Cu substituting for Pt (site 1 of 4) in CoPt7Ni6 (C2/m) (1 in 21) was studied in r2SCAN, where its electronic density of states near the Fermi level (within about 0.4 eV) equals 0.908 states/eV per atom, its spin polarization near the Fermi level equals -57.41 % and its largest atomic spin magnetic moment equals 2.277 Bohr magnetons. Within HSE06, a neutral Pd vacancy (12-fold site) in Sr2Pd5P2 (P4/mmm) (36-atom cell) is found to have an electronic density of states near the Fermi level (within about 0.4 eV) of 0.302 states/eV per atom. Within TASK, Ag substituting for Ir (site 1 of 3) in Ta3Ir5 (Cmmm) (1 in 20) is found to have an electronic density of states near the Fermi level (within about 0.4 eV) of 0.592 states/eV per atom. A Hf dopant on a Ti site in TiTa2Nb3C3 (R3) (1 in 4) was studied in r2SCAN, where its electronic density of states near the Fermi level (within about 0.4 eV) equals 0.504 states/eV per atom. Ti4TaV3C4 (R3m) was studied in HSE06, where its electronic density of states near the Fermi level (within about 0.4 eV) equals 0.516 states/eV per atom. Within r2SCAN, a neutral Ru self-interstitial in TaRu3B (Pm-3m) (40-atom cell) is found to have an electronic density of states near the Fermi level (within about 0.4 eV) of 0.379 states/eV per atom. Ti5WRu6 (Immm) was studied in HISS, where its electronic density of states near the Fermi level (within about 0.4 eV) equals 0.304 states/eV per atom. Within PBEsol, the neutral Sb vacancy (next to 2 Co) in Co3AuSb12 (R-3) (32-atom cell) is found to have an electronic density of states near the Fermi level (within about 0.4 eV) of 0.376 states/eV per atom. A Sb dopant on a Bi site in a sheet of Pd5BiSe2 (1 in 4) was studied in BEEF-vdW, where its electronic density of states near the Fermi level (within about 0.4 eV) equals 0.563 states/eV per atom. Ti5In2Sb (I4/mmm) was studied in HSE06, where its electronic density of states near the Fermi level (within about 0.4 eV) equals 0.572 states/eV per atom. Within r2SCAN, CuAlSe2 (R3m) is found to have an electronic density of states near the Fermi level (within about 0.4 eV) of 0.084 states/eV per atom. Within HSE06, ThFe2Ge2 (I4/mmm) is found to have an electronic density of states near the Fermi level (within about 0.4 eV) of 0.391 states/eV per atom. Within MS-PBEl, MoRu4Co3 (Cmm2) is found to have an electronic density of states near the Fermi level (within about 0.4 eV) of 0.980 states/eV per atom, a spin polarization near the Fermi level of -4.68 % and a largest atomic spin magnetic moment of 1.242 Bohr magnetons. A Nb dopant on a Ta site in TaPt9Cu2 (P4/mmm) (1 in 4) was studied in HSE06, where its electronic density of states near the Fermi level (within about 0.4 eV) equals 0.643 states/eV per atom. Within LDA, the neutral Rh vacancy in YZnRhGe2 (I-4m2) (25-atom cell) is found to have an electronic density of states near the Fermi level (within about 0.4 eV) of 0.398 states/eV per atom. Within WC, the neutral Ti vacancy in Ti2Al5 (I4/mmm) (35-atom cell) is found to have an electronic density of states near the Fermi level (within about 0.4 eV) of 0.665 states/eV per atom. Hf3TiV2Si4Ge2 (Pmm2) was studied in TM (remark: doubtful: the cell isn't fully relaxed), where its electronic density of states near the Fermi level (within about 0.4 eV) equals 0.681 states/eV per atom and its E_mix (ref. Ti2VSi2Ge and Hf2VSi2Ge, both Cmmm) equals 8.820 meV/atom. Pt2Ge (P31m) was studied in GAM, where its electronic density of states near the Fermi level (within about 0.4 eV) equals 0.211 states/eV per atom. Within optPBE-vdW, a neutral interstitial C atom in Ba8SrPt4 (P-1) (26-atom cell) is found to have an electronic density of states near the Fermi level (within about 0.4 eV) of 0.670 states/eV per atom. Within r2SCAN, Hf3Rh4In (R-3m) is found to have an electronic density of states near the Fermi level (within about 0.4 eV) of 0.652 states/eV per atom. Within rev-vdW-DF2, a neutral Ge interstitial in Ba2Ag4SnGe3 (P-4m2) (30-atom cell) is found to have an electronic density of states near the Fermi level (within about 0.4 eV) of 0.399 states/eV per atom. A Sn dopant on a Ge site (next to 4 Ge and 4 Hf) in HfAgGe2 (P4/nmm) (1 in 16) was studied in HISS, where its electronic density of states near the Fermi level (within about 0.4 eV) equals 0.320 states/eV per atom. Within optB88-vdW, Ca2PtPd3Ga4 (C222) is found to have an electronic density of states near the Fermi level (within about 0.4 eV) of 0.445 states/eV per atom. The neutral Ge vacancy (next to 2 Ge, 2 Ir and 4 Ni) in IrNiGe2 (Pmc2_1) (32-atom cell) was studied in AM05, where its electronic density of states near the Fermi level (within about 0.4 eV) equals 0.433 states/eV per atom.